At the r2SCAN level, the titanium molybdenum selenide TiMo3Se8 (P-6m2) shows a N(E) within ~0.4 eV of EF of 0.149 states/eV per atom.

According to PBEsol, Sn substituting for W in WPt2 (Immm) (1 in 9) has a N(E) within ~0.4 eV of EF of 0.502 states/eV per atom.

According to HSEsol, the scandium tantalum carbide Sc2TaC2 (C2/c) has a V/N of 14.2 Å3/atom.

At the HSEsol+SOC level, the ruthenium iridium oxide RuIrO4 (I4_1md) shows a N(E) within ~0.4 eV of EF of 0.308 states/eV per atom.

According to PBEsol, oxygen-site nitrogen (N_O) (site 6 of 8) in HfTi2GeO8 (Pmm2) (1 out of 32) has a theoretical widest DOS gap near the Fermi level EF of 1.130 eV and a theoretical HOMO-LUMO gap of 1.130 eV.

According to PBEsol, Sc3Ru2Cu intermetallic (P4/mmm) has a C33 of 181.0 GPa, a C44 of 50.59 GPa, a polycrystalline Poisson's ratio ν (Hill average) of 0.313, a longitudinal wave velocity of the polycrystalline aggregate of 5.455 km s⁻¹, a shear sound speed (polycrystalline) of 2.844 km s⁻¹ and a θD from elastic constants of 375.0 K.

At the PBEsol level, a (11-20)-oriented surface of SrZn2 intermetallic (P6/mmm) (11.1 Å thin film) shows an electron work function of 3.09 eV.

At the HISS level, the (100) surface of EuGa4 (I4/mmm) (4.3 Å film) shows a theoretical bandgap energy of 0.00 eV.